Computed values

ωB97M-V/SMD//B3LYP-D4 run on fourth transition state in the aqueous cleavage of the B-N bond of B(NH2)(OH)-NHB(NH2)2 (a cluster model of boron nitride) by acid hydrolysis with H3O⁺, 3 further explicit waters, etchant at 1 mol/L, associative path; at this point: B-N breaks finished: Wiberg bond order (WBO) of the boron–nitrogen bond to the leaving group = 0.18, charge of the central B in Knizia's intrinsic atomic orbital scheme = 0.92 e, IAO charge on the leaving N = -0.80 e
RPBE//rev-vdW-DF2 run on 1,5-cyclooctadiene adsorbed as an adlayer on Ir(211), 1.09 nm² cell, cod: 1,5-cyclooctadiene (remark: not checked against measurements) finished: mean adsorption energy per adsorbate at 0.9 per nm² (negative values mean binding) = -1.50 eV, mean adsorption energy per adsorbate at 1.8 per nm² (negative values mean binding) = -1.03 eV, mean adsorption energy per adsorbate at 2.7 per nm² (negative values mean binding) = -0.61 eV
r²SCAN with HSE06 band edges run on rhombohedral BaTiO3 (R3m), interstitial Ar, with the pure elements as reservoirs (remark: a lower state may be missing; the guest may have taken a host atom's site; not checked against measurements) finished: defect formation energy E^f for a mid-gap Fermi level = 7.09 eV, preferred defect charge q with the electron chemical potential at mid-gap = 2 e
HSE06 on r²SCAN geometries run on amorphous InGaZnO4 with a low mass density of 5.24 g cm⁻³, O atom (bonded to 2 In and 2 Zn; 2.69 Å from the defect) at interstitial H (charge -1; as H on metal; nearest metals Ga at 1.6 Å, Zn at 1.8 Å, Ga at 3.0 Å, Zn at 3.2 Å and Ga at 3.3 Å) (remark: such values missed their lab check; a learned potential made the glass; usually not the lowest form at this charge) finished: ¹⁷O quadrupolar coupling constant C_Q = -2.62 MHz
optB88-vdW//rev-vdW-DF2 run on Al(CH3)2* + RhCl(CO)2* → Al(CH3)2Cl* + Rh(CO)2* on Rh(211) (remark: the same calculation in rev-vdW-DF2 missed its lab check; the barrier may be far too high, as the path may not begin at the reactant's lowest pose; only an estimate, as no saddle converged; further bonds break past the saddle) finished: activation energy E_a (reference: reactants adsorbed separately) = 1.29 eV
PBEsol + Landauer transport run on Mn at the (10-11)[1-210] symmetric tilt grain boundary in hcp Ru, substituting for Ru, 1.52 solute atoms per nm² (remark: the same calculation in r2SCAN missed its lab check on pure metals' clean boundaries; the functionals differ widely on the added resistance; what a magnetic solute adds depends strongly on the functional; the functionals differ on the solute's moment; may not be converged) finished: RA_doped − RA_clean = 0.024 fΩ m², Sharvin-corrected specific resistance = 0.307 fΩ m², mean electron reflectivity = 33.2 %, G/A (Landauer) = 1.079 ×10¹⁵ S/m²
RPBE on rescaled r²SCAN geometries run on Nb (Im-3m), isolated 0.48 nm thick (111) slab, 5 atomic layers finished: Fermi-level DOS per atom = 1.02 states/(eV atom)
r²SCAN+rVV10 run on otherwise Cl-covered Si(001)-2×1, reaction GeH3Cl(g) → GeH3* + Cl* (dissociative adsorption) at the two atoms of one dimer (bare Si and bare Si), 2.36 nm² cell finished: saddle-point distance R(Ge···Si) of the bond formed in the reaction = 3.15 angstrom, saddle-point distance R(Cl···Si) of the bond formed in the reaction = 2.21 angstrom, TS bond length of the scissile Ge-Cl bond = 2.45 angstrom
HSE06 on r²SCAN geometries run on InN (P63mc), perfect basal screw dislocation, Burgers vector 1/3⟨11-20⟩, line along ⟨11-20⟩, core structure: shuffle set, in the middle of a six-membered ring, dipole array with cores 17 Å apart (remark: this method missed its lab check; the cell has little or no gap, so it may not be converged) finished: highest occupied level relative to the bulk VBM (bulk band gap 0.68 eV) = 0.11 eV, lowest unoccupied state above the bulk valence band maximum, for a bulk band gap of 0.68 eV = 0.56 eV
r²SCAN+rVV10 on rescaled rev-vdW-DF2 geometries run on inward transport of atomic hydrogen at the Al3Ta (110) facet terminated by aluminum, 1.4 H atoms/nm², from its most stable site on the surface to that up to 2.15 Å deep (remark: not checked against measurements) finished: overall ΔE‡ (no ZPE correction) = 0.77 eV
r²SCAN+rVV10 run on a free-standing (001) film of 6 cation layers cut from β (C2/m) Ga2O3, indexed on a 12.2 × 3.0 × 5.8 Å cell, 2×1 cell, with 1 × (O added as a peroxide) on each face per 37 Å² cell (remark: not checked against measurements) finished: average bond length d_avg in cation layer 1 from the surface (mean of both sides of the slab) = 1.952 angstrom, average bond length d_avg in cation layer 2 from the surface (mean of both sides of the slab) = 1.931 angstrom, average bond length d_avg in cation layer 3 from the surface (mean of both sides of the slab) = 1.929 angstrom
r²SCAN run on indium gallium oxide (amorphous, 3 In per 1 Ga), O atom (bonded to 3 In and 1 Ga; 3.98 Å from the defect) at interstitial H (charge -1; as H on metal; nearest metals In at 1.8 Å, In at 1.9 Å, Ga at 3.1 Å, In at 3.2 Å and In at 3.4 Å) (remark: such values missed their lab check; a learned potential made the glass; usually not the lowest form at this charge; includes a lasting rearrangement of the glass) finished: ¹⁷O quadrupolar coupling constant C_Q = -2.53 MHz, asymmetry η_Q of the quadrupole coupling tensor = 0.74